Computed values

When monoclinic CdSnAt4 (space group P21/m, no. 11) is calculated with DFT (LDA), the hole effective mass (harmonic mean over directions) is 0.596 m₀, the highest phonon frequency at q = 0 for the cell used in the calculation is 142.6 1/cm and the enthalpy of mixing ΔH_mix from the R-3m end members CdAt2 and SnAt2 is 7.570 meV atom⁻¹.
We ran DFT-r2SCAN on an atomically thin sheet of monoclinic HfSSe (space group C2/m, no. 12) (5-layer-thick film) and found that its hole effective mass (harmonic mean over directions) is 0.213 m₀.
We ran DFT-HSE06 on orthorhombic Zr3Pd4SbPAs2 (space group Fmm2, no. 42) and found that its hole effective mass (harmonic mean over directions) is 0.305 m₀ and its enthalpy of mixing ΔH_mix from the I-42m end members Zr3Pd4Sb2As2 and Zr3Pd4P2As2 is 10.04 meV atom⁻¹.
We ran TASK on triclinic ordered MgAs1.75P0.25 (space group P1, no. 1) (remark: doubtful) and found that its hole effective mass (harmonic mean over directions) is 1.082 m₀.
We ran DFT-r2SCAN on RbKMg6Cd2P6 (space group Fmm2) (remark: doubtful) and found that its hole effective mass (harmonic mean over directions) is 0.691 m₀.
We ran DFT-r2SCAN on trigonal ordered CdTe0.125Se0.5S0.375 (space group P3m1, no. 156) and found that its hole effective mass (harmonic mean over directions) is 0.311 m₀ and its enthalpy of mixing ΔH_mix from the P3m1 end members Cd2SeS and Cd2TeSe is 2.283 meV atom⁻¹.
When monoclinic Be3HgMgZnTe6 (space group Cm, no. 8) is calculated with DFT-r2SCAN, the hole effective mass (harmonic mean over directions) is 0.459 m₀ and the enthalpy of mixing ΔH_mix from the P3m1 end members Be3HgZn2Te6 and Be3HgMg2Te6 is 3.478 meV atom⁻¹.
When orthorhombic ordered Mg0.5Zn0.5Se (space group Pmc21, no. 26) is calculated with PBEsol+D3, the hole effective mass (harmonic mean over directions) is 0.376 m₀.
We ran DFT-HSE06 on orthorhombic Li2SiSe3 (space group Cmc21, no. 36) (remark: doubtful) and found that its hole effective mass (harmonic mean over directions) is 0.534 m₀.
When monoclinic ordered Al2Se1.5S1.5 (space group Cm, no. 8) is calculated with r²SCAN+D3(BJ), the hole effective mass (harmonic mean over directions) is 0.838 m₀, the Voigt–Reuss–Hill shear modulus is 22.85 GPa, the Young's modulus (Voigt–Reuss–Hill average) is 57.83 GPa, the enthalpy of mixing ΔH_mix from the Cmc21 end members Al2S3 and Al2Se3 is 13.85 meV atom⁻¹ and the VRH Poisson's ratio is 0.266.
When Mg3Lu2ScN3O3 (space group C2/m) is calculated with HLE16, the hole effective mass (harmonic mean over directions) is 0.394 m₀.
We ran r²SCAN+D3(BJ) on monoclinic SbSe2 (space group C2/m, no. 12) and found that its hole effective mass (harmonic mean over directions) is 0.244 m₀.